Simulation summary

La2ScTiO6 (space group P2_1/c) by r2SCAN+U => rms displacement of La along the a axis at 298 K 0.075 angstrom, root-mean-square displacement of lanthanum atoms along b at 298 K 0.080 angstrom, rms displacement of La along c at 298 K 0.077 angstrom, rms displacement of Sc along the a axis at 298 K 0.062 angstrom, root-mean-square displacement of scandium atoms along b at 298 K 0.067 angstrom, rms displacement of Sc along c at 298 K 0.064 angstrom
Mg2InSbO6 (space group R3) by DFT-r2SCAN => rms displacement of O along c at 298 K 0.074 angstrom, O RMS displacement ⊥ c at 298 K 0.069 angstrom
Sr2Sn3O8 (space group P6_3mc) by DFT-r2SCAN => rms displacement of Sr along c at 298 K 0.089 angstrom, Sr RMS displacement ⊥ c at 298 K 0.090 angstrom, rms displacement of Sn along c at 298 K 0.087 angstrom, Sn RMS displacement ⊥ c at 298 K 0.067 angstrom, rms displacement of O along c at 298 K 0.101 angstrom, O RMS displacement ⊥ c at 298 K 0.087 angstrom
Ca3Se2S (space group Immm) by r2SCAN+rVV10 => rms displacement of Ca along the a axis at 298 K 0.092 angstrom, root-mean-square displacement of calcium atoms along b at 298 K 0.093 angstrom, rms displacement of Ca along c at 298 K 0.092 angstrom, rms displacement of Se along the a axis at 298 K 0.088 angstrom, root-mean-square displacement of selenium atoms along b at 298 K 0.086 angstrom, rms displacement of Se along c at 298 K 0.087 angstrom
Ba4In2Te2Se5 (space group P4/mbm) by r2SCAN+rVV10 => rms displacement of Ba along c at 298 K 0.114 angstrom, Ba RMS displacement ⊥ c at 298 K 0.115 angstrom, rms displacement of In along c at 298 K 0.095 angstrom, In RMS displacement ⊥ c at 298 K 0.121 angstrom, rms displacement of Te along c at 298 K 0.117 angstrom, Te RMS displacement ⊥ c at 298 K 0.123 angstrom
CsZr2(AsO4)3 (space group R-3c) by DFT-r2SCAN => rms displacement of O along c at 298 K 0.115 angstrom, O RMS displacement ⊥ c at 298 K 0.127 angstrom
YMoO3 (space group Pnma) by r2SCAN+U => rms displacement of O along the a axis at 298 K 0.085 angstrom, root-mean-square displacement of oxygen atoms along b at 298 K 0.106 angstrom, rms displacement of O along c at 298 K 0.090 angstrom
SrCaZnSbAs (space group Cmc2_1) by r2SCAN+rVV10 => rms displacement of Sr along the a axis at 298 K 0.106 angstrom, root-mean-square displacement of strontium atoms along b at 298 K 0.097 angstrom, rms displacement of Sr along c at 298 K 0.119 angstrom, rms displacement of Ca along the a axis at 298 K 0.098 angstrom, root-mean-square displacement of calcium atoms along b at 298 K 0.102 angstrom, rms displacement of Ca along c at 298 K 0.088 angstrom
TiGeTe6 (space group C2/m) by r2SCAN+rVV10 => rms displacement of Ti along the a axis at 298 K 0.106 angstrom, root-mean-square displacement of titanium atoms along b at 298 K 0.090 angstrom, rms displacement of Ti along c at 298 K 0.100 angstrom, rms displacement of Ge along the a axis at 298 K 0.130 angstrom, root-mean-square displacement of germanium atoms along b at 298 K 0.105 angstrom, rms displacement of Ge along c at 298 K 0.104 angstrom
Ba3Ir2O9 (space group R-3c) by DFT-r2SCAN => rms displacement of Ba along c at 298 K 0.112 angstrom, Ba RMS displacement ⊥ c at 298 K 0.089 angstrom, rms displacement of Ir along c at 298 K 0.087 angstrom, Ir RMS displacement ⊥ c at 298 K 0.069 angstrom, rms displacement of O along c at 298 K 0.107 angstrom, O RMS displacement ⊥ c at 298 K 0.096 angstrom
Au3P11 (space group Cm) by DFT-r2SCAN => rms displacement of Au along the a axis at 298 K 0.136 angstrom, root-mean-square displacement of gold atoms along b at 298 K 0.117 angstrom, rms displacement of Au along c at 298 K 0.177 angstrom, rms displacement of P along the a axis at 298 K 0.080 angstrom, root-mean-square displacement of phosphorus atoms along b at 298 K 0.090 angstrom, rms displacement of P along c at 298 K 0.089 angstrom
MnH2P2O7 (manganese dihydrogen diphosphate) (space group C2/c) by r2SCAN+U => rms displacement of Mn along the a axis at 298 K 0.090 angstrom, root-mean-square displacement of manganese atoms along b at 298 K 0.085 angstrom, rms displacement of Mn along c at 298 K 0.097 angstrom, rms displacement of H along the a axis at 298 K 0.162 angstrom, root-mean-square displacement of hydrogen atoms along b at 298 K 0.132 angstrom, rms displacement of H along c at 298 K 0.155 angstrom
BaNiCr2O8 (space group R-3) by r2SCAN+U => rms displacement of O along c at 298 K 0.110 angstrom, O RMS displacement ⊥ c at 298 K 0.100 angstrom
Ba4MnGa2S6F4 (space group Cmce) by DFT-r2SCAN => rms displacement of Ba along the a axis at 298 K 0.098 angstrom, root-mean-square displacement of barium atoms along b at 298 K 0.094 angstrom, rms displacement of Ba along c at 298 K 0.101 angstrom, rms displacement of Mn along the a axis at 298 K 0.124 angstrom, root-mean-square displacement of manganese atoms along b at 298 K 0.115 angstrom, rms displacement of Mn along c at 298 K 0.107 angstrom
Cr2MoSiO6 (space group P1) by r2SCAN+U => rms displacement of Si along the a axis at 298 K 0.055 angstrom, root-mean-square displacement of silicon atoms along b at 298 K 0.057 angstrom, rms displacement of Si along c at 298 K 0.055 angstrom, rms displacement of O along the a axis at 298 K 0.065 angstrom, root-mean-square displacement of oxygen atoms along b at 298 K 0.065 angstrom, rms displacement of O along c at 298 K 0.068 angstrom
C13H14Cl2CoN2 (space group Imm2) by r2SCAN+rVV10 => rms displacement of Co along the a axis at 298 K 0.166 angstrom, root-mean-square displacement of cobalt atoms along b at 298 K 0.130 angstrom, rms displacement of Co along c at 298 K 0.152 angstrom, rms displacement of C along the a axis at 298 K 0.155 angstrom, root-mean-square displacement of carbon atoms along b at 298 K 0.133 angstrom, rms displacement of C along c at 298 K 0.160 angstrom
Zr2V3Ru (space group P6_3/mmc) by DFT-r2SCAN => rms displacement of Zr along c at 298 K 0.068 angstrom, Zr RMS displacement ⊥ c at 298 K 0.067 angstrom, rms displacement of V along c at 298 K 0.077 angstrom, V RMS displacement ⊥ c at 298 K 0.071 angstrom, rms displacement of Ru along c at 298 K 0.065 angstrom, Ru RMS displacement ⊥ c at 298 K 0.062 angstrom
CaMg2MnSe4 (space group I4/mmm) by DFT-r2SCAN => rms displacement of Se along c at 298 K 0.091 angstrom, Se RMS displacement ⊥ c at 298 K 0.097 angstrom
Ba4CeMn3O12 (space group R-3m) by r2SCAN+U => rms displacement of Ba along c at 298 K 0.102 angstrom, Ba RMS displacement ⊥ c at 298 K 0.084 angstrom, rms displacement of Ce along c at 298 K 0.058 angstrom, Ce RMS displacement ⊥ c at 298 K 0.061 angstrom, rms displacement of Mn along c at 298 K 0.061 angstrom, Mn RMS displacement ⊥ c at 298 K 0.063 angstrom
MgHgSi2As4 (space group I-4) by DFT-r2SCAN => rms displacement of As along c at 298 K 0.103 angstrom, As RMS displacement ⊥ c at 298 K 0.095 angstrom
Ba2FeS3 (space group Pnma) by r2SCAN+rVV10 => rms displacement of S along the a axis at 298 K 0.096 angstrom, root-mean-square displacement of sulfur atoms along b at 298 K 0.100 angstrom, rms displacement of S along c at 298 K 0.100 angstrom
HfSnS4 (space group P2/m) by r2SCAN+rVV10 => rms displacement of S along the a axis at 298 K 0.101 angstrom, root-mean-square displacement of sulfur atoms along b at 298 K 0.094 angstrom, rms displacement of S along c at 298 K 0.111 angstrom
CuPSe (space group Pnma) by DFT-r2SCAN => rms displacement of Se along the a axis at 298 K 0.085 angstrom, root-mean-square displacement of selenium atoms along b at 298 K 0.100 angstrom, rms displacement of Se along c at 298 K 0.093 angstrom
Mg14CdZnO16 (space group P4/mmm) by DFT-r2SCAN => rms displacement of Mg along c at 298 K 0.066 angstrom, Mg RMS displacement ⊥ c at 298 K 0.065 angstrom, rms displacement of Cd along c at 298 K 0.053 angstrom, Cd RMS displacement ⊥ c at 298 K 0.061 angstrom, rms displacement of Zn along c at 298 K 0.068 angstrom, Zn RMS displacement ⊥ c at 298 K 0.068 angstrom
GeO2 (germania) (space group Pna2_1) by DFT-r2SCAN => rms displacement of Ge along the a axis at 298 K 0.096 angstrom, root-mean-square displacement of germanium atoms along b at 298 K 0.094 angstrom, rms displacement of Ge along c at 298 K 0.097 angstrom, rms displacement of O along the a axis at 298 K 0.132 angstrom, root-mean-square displacement of oxygen atoms along b at 298 K 0.113 angstrom, rms displacement of O along c at 298 K 0.122 angstrom
Ca5Ge3 (space group I4/mcm) by DFT-r2SCAN => rms displacement of Ca along c at 298 K 0.124 angstrom, Ca RMS displacement ⊥ c at 298 K 0.106 angstrom, rms displacement of Ge along c at 298 K 0.111 angstrom, Ge RMS displacement ⊥ c at 298 K 0.095 angstrom
gamma-BiB3O6 (space group P21/c) by DFT-r2SCAN => rms displacement of O along the a axis at 298 K 0.065 angstrom, root-mean-square displacement of oxygen atoms along b at 298 K 0.073 angstrom, rms displacement of O along c at 298 K 0.071 angstrom
PtSnS4 (space group P2/m) by r2SCAN+rVV10 => rms displacement of Pt along the a axis at 298 K 0.062 angstrom, root-mean-square displacement of platinum atoms along b at 298 K 0.060 angstrom, rms displacement of Pt along c at 298 K 0.095 angstrom, rms displacement of Sn along the a axis at 298 K 0.072 angstrom, root-mean-square displacement of tin atoms along b at 298 K 0.071 angstrom, rms displacement of Sn along c at 298 K 0.124 angstrom
RaFe2Se4 (space group I4/m) by r2SCAN+rVV10 => rms displacement of Ra along c at 298 K 0.203 angstrom, Ra RMS displacement ⊥ c at 298 K 0.135 angstrom, rms displacement of Fe along c at 298 K 0.091 angstrom, Fe RMS displacement ⊥ c at 298 K 0.117 angstrom, rms displacement of Se along c at 298 K 0.115 angstrom, Se RMS displacement ⊥ c at 298 K 0.122 angstrom
Ca4SiN4 (space group P2_1/c) by DFT-r2SCAN => rms displacement of Ca along the a axis at 298 K 0.089 angstrom, root-mean-square displacement of calcium atoms along b at 298 K 0.081 angstrom, rms displacement of Ca along c at 298 K 0.086 angstrom, rms displacement of Si along the a axis at 298 K 0.062 angstrom, root-mean-square displacement of silicon atoms along b at 298 K 0.067 angstrom, rms displacement of Si along c at 298 K 0.068 angstrom
Sc3GaO6 (space group R-3) by DFT-r2SCAN => rms displacement of Sc along c at 298 K 0.063 angstrom, Sc RMS displacement ⊥ c at 298 K 0.060 angstrom, rms displacement of Ga along c at 298 K 0.063 angstrom, Ga RMS displacement ⊥ c at 298 K 0.059 angstrom, rms displacement of O along c at 298 K 0.073 angstrom, O RMS displacement ⊥ c at 298 K 0.069 angstrom
La13Gd3O24 (space group C2) by DFT-r2SCAN => rms displacement of O along the a axis at 298 K 0.088 angstrom, root-mean-square displacement of oxygen atoms along b at 298 K 0.088 angstrom, rms displacement of O along c at 298 K 0.088 angstrom